{"compound": "SnSc2S4", "space_group": "P4/mmm", "system": "N_S (next to 4 Sc and 2 Sn), 6.25% N", "method": "r2SCAN", "density of states within about 0.4 eV of the Fermi energy [states/eV per atom]": 0.263}
{"compound": "ordered CaPd2P0.5As1.5", "space_group": "P-4m2", "method": "r2SCAN", "density of states within about 0.4 eV of the Fermi energy [states/eV per atom]": 0.441}